{"formula": "C16H12I2", "sg": "R-3m, #166", "xc": "r²SCAN with spin–orbit coupling", "spin splitting ΔE_VB [meV]": 0.00, "linear spin-splitting coefficient for holes [eV Å]": 0.00, "energy separation of the spin-split conduction bands [meV]": 0.00, "conduction-band spin-splitting constant α [eV Å]": 0.00}
{"formula": "intermetallic Hf2In", "sg": "I4/mmm, #139", "xc": "r²SCAN", "average QTAIM atomic volume of Hf [Å^3]": 19.8, "average QTAIM atomic volume of In [Å^3]": 25.8}
{"formula": "intermetallic Ti5MnRu4", "sg": "P4/mmm, #123", "xc": "r²SCAN", "ω_p [eV]": 4.08, "v_F,rms [×10⁵ m/s]": 5.28, "bulk resistivity × electron mean free path [×10⁻¹⁶ Ω m²]": 17.2, "lowest free-carrier plasma energy [eV]": 3.32, "ω_p,max [eV]": 4.41, "figure of merit ρλ along the optimal transport axis [×10⁻¹⁶ Ω m²]": 14.6}
{"formula": "Pb4(CO3)Cl6·H2O", "sg": "P2_1/m, #11", "xc": "r²SCAN+rVV10 shifted to the HSE06 gap", "optical absorption edge at 1 μm⁻¹ (direct transitions only) [eV]": 4.75, "theoretical excess of the optical onset over the energy gap [eV]": 0.20, "optical absorption edge at 10 μm⁻¹ (direct transitions only) [eV]": 5.11, "absorption coefficient at 589 nm from direct transitions [per μm]": 0.00, "η_max of an ideal 0.5 μm thick solar cell (direct transitions only) [%]": 0.0}